DFT (r2SCAN) run on TiTaVCo₃Sn₂Bi (010) surface (Cm, monoclinic), spin polarisation off finished: ionization energy = 4.5 eV
r2SCAN+rVV10 run on Lu₂O(CO₃)₂ (100) surface (P4₂/m, tetragonal) finished: ionization energy = 7.4 eV
r2SCAN+rVV10 run on CsRbC₂O₄ (112) surface (Pnma, orthorhombic) finished: ionization energy = 4.8 eV
r2SCAN+U+rVV10 run on TiWO₅ (001) surface (P4/n, tetragonal) finished: ionization energy = 9.0 eV
DFT (r2SCAN) run on lead selenate (PbSeO₄) (I4₁/a, tetragonal), (001) face finished: ionization energy = 7.5 eV
DFT (r2SCAN) run on wurtzite aluminum antimonide (101̄0) surface (P6₃mc, hexagonal) finished: ionization energy = 5.0 eV [measured: AlSb (phase not stated): ionisation energy = 5.22 eV (photothreshold)]
r2SCAN+rVV10 run on Hf₂Ge₈TaMoF₃₂ (21̄1) surface (P1̄, triclinic) finished: ionization energy = 5.5 eV
DFT (r2SCAN) run on Gd₄Bi₂O₉ (0001) surface (P3̄m1, trigonal) finished: ionization energy = 5.3 eV
DFT (r2SCAN) run on Zn₂Ti₃O₈ (110) surface (P4₃32, cubic) finished: ionization energy = 7.9 eV
r2SCAN+rVV10 run on LaReO₄F₂ (100) surface (P2₁/c, monoclinic) finished: ionization energy = 9.3 eV
DFT-PBEsol run on BiCdZnO2(PO4) (Pnma), (301) surface finished: ionization energy = 5.3 eV
r2SCAN+rVV10 run on CsIn₃Br₆ (010) surface (Pnnm, orthorhombic) finished: ionization energy = 5.9 eV
DFT-PBEsol run on Ca7CuZn8O16 (Pmn21), (010) surface finished: ionization energy = 5.9 eV
DFT (r2SCAN) run on CaSn₂O₅ (110) surface (Cmcm, orthorhombic) finished: ionization energy = 6.4 eV
r2SCAN+U run on molybdenum trioxide (MoO₃) (R3c, rhombohedral), (112̄0) face finished: ionization energy = 8.4 eV [measured: MoO3 (Pnma): ionisation energy = 9.5 eV]
DFT (r2SCAN) run on ilmenite-type calcium metaplumbate (0001) surface finished: ionization energy = 4.7 eV
DFT (r2SCAN) run on BiIn(BO3)2 (R-3), (10-14) surface finished: ionization energy = 6.6 eV
DFT (r2SCAN) run on BaBi₂S₄ (100) surface (Pnma, orthorhombic) finished: ionization energy = 4.7 eV
DFT (r2SCAN) run on barium metaniobate (BaNb₂O₆) (P3̄, trigonal), (011̄1) face finished: ionization energy = 7.3 eV
DFT (r2SCAN) run on Ba₂GaTaO₆ (311) surface (Fm3̄m, cubic) finished: ionization energy = 5.0 eV
r2SCAN+rVV10 run on LiCu₂TaTe₄ (001) surface (P4̄2m, tetragonal) finished: ionization energy = 3.7 eV
DFT (r2SCAN) run on Rb₂LiGdH₆ (110) surface (Fm3̄m, cubic) finished: ionization energy = 4.9 eV
DFT (r2SCAN) run on GaAs₃O₉ (011) surface (P2₁/c, monoclinic) finished: ionization energy = 8.7 eV
DFT (r2SCAN) run on Si5O4N4 (Pmc21), (010) surface finished: ionization energy = 6.9 eV
DFT (r2SCAN) run on NaSr₃SiS₃ (11̄0) surface (P1̄, triclinic) finished: ionization energy = 3.7 eV
r2SCAN+rVV10 run on Ca₂SeS (101̄4) surface (R3̄m, rhombohedral) finished: ionization energy = 5.0 eV
r2SCAN+rVV10 run on HgInAsSe (112̄0) surface (R3m, rhombohedral) finished: ionization energy = 5.4 eV
DFT (r2SCAN) run on wakefieldite (yttrium orthovanadate), (100) face finished: ionization energy = 7.6 eV
DFT (r2SCAN) run on Sr₂Sc₅O₉ (111) surface (C2/m, monoclinic) finished: ionization energy = 2.9 eV
r2SCAN+rVV10 run on Ba2AgO3 (Immm), (110) surface finished: ionization energy = 3.9 eV
DFT (r2SCAN) run on V₂O₄(SeO₃) (P2₁2₁2₁, orthorhombic), (001) face finished: ionization energy = 8.0 eV
DFT (r2SCAN) run on CuHgTeBr (001) surface (Pmma, orthorhombic) finished: ionization energy = 5.6 eV